DFT results

We ran SevenNet-l3i5 (machine-learned potential) on HfSnO4 in Cmmm and found that its energy of formation is -2.59 eV/atom.
We ran LDA on Sn2SSe3 in #10 and found that its energy of formation is -0.36 eV/atom.
When BaSr3F4Cl4 in #107 is calculated with r²SCAN+rVV10 (remark: doubtful: it includes the strain energy of another functional's geometry), the energy of formation is -3.67 eV/atom.
We ran MACE-MPA-0 (machine-learned potential) on MgCdZn2Si2O8 in #12 and found that its energy of formation is -2.19 eV/atom.
When PtNiSi2 in Pmn21 is calculated with LDA (remark: doubtful: it includes the strain energy of another functional's geometry), the energy of formation is -0.63 eV/atom.
When Li2AuSn in #216 is calculated with PBEsol, the energy of formation is -0.56 eV/atom.
We ran SevenNet-l3i5 (machine-learned potential) on LiGaO2 in #92 and found that its energy of formation is -2.02 eV/atom.
We ran PBEsol on Cs2AgBiIBr5 in I4mm and found that its energy of formation is -1.22 eV/atom.
When MgLiBi in #216 is calculated with PET-OMat-S (machine-learned potential), the energy of formation is -0.25 eV/atom.
We ran LDA on wurtzite MgSe (remark: doubtful: it includes the strain energy of another functional's geometry) and found that its energy of formation is -1.28 eV/atom. Experiment gives MgSe (phase not stated) a formation enthalpy of -272.9 kJ/mol.
We ran LDA on Al2InGa9Se3S9 in #157 (remark: doubtful: it includes the strain energy of another functional's geometry) and found that its energy of formation is -0.73 eV/atom.
When AlSi2TaO8 in #119 is calculated with SevenNet-0 (machine-learned potential), the energy of formation is -2.73 eV/atom.
We ran PBE+D3(BJ) on a sheet of InGaSSe in #160 (1 ML) and found that its energy of formation is -0.50 eV/atom.
We ran LAK on HfZrSi2Se2 in Imma (remark: doubtful: it includes the strain energy of another functional's geometry) and found that its energy of formation is -0.98 eV/atom.
When NbMo2ReS8 in #25 is calculated with rev-vdW-DF2, the energy of formation is -0.94 eV/atom.
When NbSe2Br2 in #12 is calculated with SCAN (remark: doubtful: it includes the strain energy of another functional's geometry), the energy of formation is -0.93 eV/atom.